Computed values

| crystal | space group | functional | remark | ΔHf [eV per atom] |
|---|---|---|---|---|
| RbKCd2P2 | P-3m1 | PET-OMAD-S (machine-learned potential) | - | -0.3 |
| Y2AuAg | Amm2 | HSE06 | - | -0.6 |
| YZrTe | P4/nmm | r2SCAN+SOC | - | -1.0 |
| Ca2Pt3Si | R-3m | r²SCAN | - | -1.1 |
| CsLi2VO4 | I-42m | RPA@r2SCAN | - | -2.3 |
| Ba2CaSeO6 | Fm-3m | PBEsol | - | -2.3 |
| Mg4TeSe3 | P63mc | r²SCAN | - | -1.4 |
| Zn3PtSn8 | Pm-3m | HSE06 | - | 0.0 |
| NaLiZnGeSe4 | Pc | vdW-DF3-opt2 | doubtful: it includes the strain energy of another functional's geometry | -0.8 |
| ZnAl2Se4 | I-42m | LDA | doubtful: it includes the strain energy of another functional's geometry | -0.8 |
| RaAs2O6 | P-31m | r²SCAN | - | -1.9 |
| TaRu3 | P63/mmc | HSE06 | - | -0.3 |
| Ta5NbCd3Ag | Amm2 | r²SCAN | - | 0.2 |
| NaAuPbSe2 | P2/c | PBEsol | - | -0.5 |
| TiMoSi | Ima2 | r²SCAN | - | -0.6 |
| SnCd3Te4 | I-42m | r²SCAN | - | -0.4 |